MgHfPtZn (P4/nmm) was studied in HSE12s (remark: doubtful: it includes the strain energy of another functional's geometry), where its ΔE relative to the F-43m configuration equals 37.73 meV per atom.
Within r2SCAN, W3Mo4 (Fmm2) (+1.6% uniaxial strain along [001]) is found to have a volume per atom of 15.9 Å³/atom.
Within PBEsol, Re₃MoS₄Te₄ (R3m) is found to have a volume per atom of 21.0 Å³/atom.
Within HSE06, MgHg2Zn2Te5 (Imm2) is found to have a calculated band gap of 1.14 eV.
Within r2SCAN, ZnAlAsSe (R3m) (remark: without LO-TO splitting) is found to have a highest phonon wavenumber at q = 0 (without LO–TO splitting) of 366 cm⁻¹.
AgCd₂InS₄ (I-42m) was studied in r2SCAN, where its elastic stiffness c13 equals 54.18 GPa, its elastic stiffness c33 equals 71.04 GPa, its elastic stiffness c44 equals 23.54 GPa, its Poisson's ratio (Voigt–Reuss–Hill average) equals 0.378, its longitudinal sound speed in the polycrystalline material equals 4.125 km s⁻¹ and its polycrystalline transverse sound velocity equals 1.826 km s⁻¹.
Within MS1, Pt₂Pb₅ (R-3m) is found to have a volume per atom of 26.3 Å³/atom.
Within HSE06, CaSbO₃ (R-3) is found to have a strong-absorption onset (α = 10 μm⁻¹) of 3.207 eV, a reflectance R at λ = 589 nm of 14.51 %, a 589 nm refractive index of 2.231, an optical constant k at λ = 589 nm of 0.000, a 193 nm refractive index of 2.306 and an optical constant k at λ = 193 nm of 0.734.